DFT results

Task: estimate the OFR2 result for PdRhTi6 (Pm-3) (at the lattice parameters of V6RhPd) (remark: doubtful: the average over energy may be far from the value at the Fermi level itself, and can even change the other way).
Answer: density of states within about 0.2 eV of the Fermi level 1.200 states/eV per atom

Task: estimate the PBEsol result for Ni5CoPd3Pt (Pmm2).
Answer: density of states within about 0.2 eV of the Fermi level 1.341 states/eV per atom, spin polarisation near the Fermi level -64.91 % and largest spin moment on one atom 1.911 μB

Q: What does LDA give for In3S4 (P-43m)?
A: The density of states within about 0.2 eV of the Fermi level is 0.319 states/eV per atom and the energy relative to the Fd-3m structure is 84.90 meV/atom.

Q: What does WC give for TiBaP2 (R-3m) (at the lattice parameters of BaHfP2)?
A: The density of states within about 0.2 eV of the Fermi level is 0.290 states/eV per atom and the mean Fermi velocity is 4.404 10⁵ m/s.

Task: estimate the PBEsol result for Mn2Ir3Zn (P4/mmm) (remark: not the ground state).
Answer: density of states within about 0.2 eV of the Fermi level 0.882 states/eV per atom, spin polarisation near the Fermi level 9.48 % and largest spin moment on one atom 0.813 μB

Task: estimate the HSE06 result for Hf2Ge (I4/mcm) (-1.5% uniaxial strain parallel to [110]) (remark: doubtful).
Answer: density of states within about 0.2 eV of the Fermi level 0.355 states/eV per atom

Task: estimate the PBEsol result for V5TiGe2 (P-4m2) (at 12 GPa).
Answer: density of states within about 0.2 eV of the Fermi level 1.397 states/eV per atom

Q: What does r2SCAN give for beta-ZrSi (Cmcm) (+2.25% uniaxial strain along [100])?
A: The density of states within about 0.2 eV of the Fermi level is 0.256 states/eV per atom, the mean Fermi velocity is 4.886 10⁵ m/s, the energy relative to the unstrained cell is 4.789 meV/atom and the uniaxial stress, positive in tension is 3.887 GPa.

Q: What does PBEsol give for Cu5Ta3 (Cmmm) (at the lattice parameters of Ta3Co5)?
A: The density of states within about 0.2 eV of the Fermi level is 0.746 states/eV per atom.

Task: estimate the r2SCAN+rVV10 result for Ni5GaP (P4/mmm) (-1.6% biaxial strain in the (100) plane).
Answer: density of states within about 0.2 eV of the Fermi level 0.163 states/eV per atom, energy relative to the unstrained cell 6.193 meV/atom and mean in-plane stress, positive in tension -5.737 GPa

Q: What does r2SCAN+SOC give for ordered BaMg0.75Cd0.25 (P4/mmm)?
A: The density of states within about 0.2 eV of the Fermi level is 0.789 states/eV per atom.

Task: estimate the LDA result for CdScBi (P4/nmm).
Answer: density of states within about 0.2 eV of the Fermi level 0.519 states/eV per atom

Q: What does vdW-DF-cx give for CuIr2Zr3 (P4/mmm)?
A: The density of states within about 0.2 eV of the Fermi level is 0.706 states/eV per atom.

Task: estimate the r2SCAN result for Mn2TiS4 (Cm) (+0.8% biaxial strain in the (001) plane).
Answer: density of states within about 0.2 eV of the Fermi level 0.256 states/eV per atom, spin polarisation near the Fermi level 65.33 %, largest spin moment on one atom 4.344 μB, energy relative to the unstrained cell 0.559 meV/atom and mean in-plane stress, positive in tension 0.831 GPa

Q: What does HSE06 give for rhenium triboride (R-3m)?
A: The density of states within about 0.2 eV of the Fermi level is 0.222 states/eV per atom.

Task: estimate the r2SCAN+D3(BJ) result for MoSeTe (C2/m).
Answer: density of states within about 0.2 eV of the Fermi level 0.276 states/eV per atom and energy relative to the P1 structure -53.48 meV/atom